ordered ZnS₀.₂₅Te₀.₇₅ (I4̄2m), (100)-oriented surface, 5.9 Å slab / r²SCAN / E_surf: 0.30 J/m^2
Ti₃VS₈ (Immm) / LDA (remark: doubtful: it includes the strain energy of another functional's geometry) / E_form: -1.21 eV/atom